DFT results

We ran scalar-relativistic r2SCAN on a single gas-phase pair of neutral P and I atoms (unrestricted formalism, lowest electronic state obtained) and found that its expectation value of S² (0.6 Å apart) is 2.01, its expectation value of S² (0.7 Å apart) is 2.01, its expectation value of S² (0.8 Å apart) is 2.01, its expectation value of S² (0.9 Å apart) is 2.01, its expectation value of S² (1 Å apart) is 2.01 and its expectation value of S² (1.1 Å apart) is 2.01. When a single gas-phase pair of neutral S and Ti atoms (unrestricted formalism, lowest electronic state obtained) is calculated with scalar-relativistic r2SCAN, the expectation value of S² (0.45 Å apart) is 0.00, the expectation value of S² (0.5 Å apart) is 1.09, the expectation value of S² (0.6 Å apart) is 6.01, the expectation value of S² (0.7 Å apart) is 1.59, the expectation value of S² (0.8 Å apart) is 6.01 and the expectation value of S² (0.9 Å apart) is 6.00. We ran scalar-relativistic r2SCAN on a single gas-phase pair of neutral Hf and Bi atoms (unrestricted formalism, lowest electronic state obtained) and found that its expectation value of S² (1 Å apart) is 0.75, its expectation value of S² (1.1 Å apart) is 3.76, its expectation value of S² (1.2 Å apart) is 3.76, its expectation value of S² (1.3 Å apart) is 3.76, its expectation value of S² (1.4 Å apart) is 3.77 and its expectation value of S² (1.5 Å apart) is 1.20. We ran scalar-relativistic r2SCAN on a single gas-phase pair of neutral Cl and Cs atoms (unrestricted formalism, lowest electronic state obtained) and found that its expectation value of S² (0.25 Å apart) is 2.02, its expectation value of S² (0.3 Å apart) is 2.93, its expectation value of S² (0.35 Å apart) is 0.00, its expectation value of S² (0.4 Å apart) is 0.00, its expectation value of S² (0.45 Å apart) is 0.00 and its expectation value of S² (0.5 Å apart) is 2.01.